First-principles data

W-site vanadium in alpha-WP2 (site fraction 1/12) was studied in PET-OMAD-S (machine-learned potential), where its substitution energy equals -0.89 eV.

Within r2SCAN+D3(BJ), Ge substituting for Si (site 3 of 4) in SiO2 [P21/c] (1 in 16) is found to have a theoretical widest gap near the Fermi level of 6.140 eV and a theoretical gap between filled and empty levels of 6.140 eV. When undoped SiO2 (quartz, P3121) is measured, the band gap is 9.0 eV (approximate).

The (100) surface of AgPbSeF [P4/nmm] (8.2 Å film) was studied in vdW-DF3-opt2, where its ionization potential equals 5.05 eV.

Within hybrid DFT (HSE06), KNO2 [#14] is found to have a shortest distance between two atoms of 1.243 Å.